Calculated properties

[r2SCAN] hcp elemental silver (P63/mmc, #194), under biaxial strain of +1% in the (0001) plane, other dimensions fixed: ab-plane ρ × λ = 8.442 10⁻¹⁶ Ω m², ρλ product along [001] = 8.844 10⁻¹⁶ Ω m², average in-plane stress (tensile positive) = 2.183 GPa